First-principles data

| Compound | System | Theory | Remark | ν_imag of Cl, frozen host, lowest of three modes [1/cm] | Second-highest of the three vibrational frequencies of Cl in the frozen host [1/cm] | ω_max of the three Cl vibrational modes in the frozen-host approximation [1/cm] |
|---|---|---|---|---|---|---|
| an extra Cl atom in amorphous TiSi | in one cell, at the highest saddle of the easiest endless path, with nearby atoms Ti 2.18, Ti 2.24, Ti 2.35 Å away | r²SCAN | a learned potential made the glass | 52 | 254 | 468 |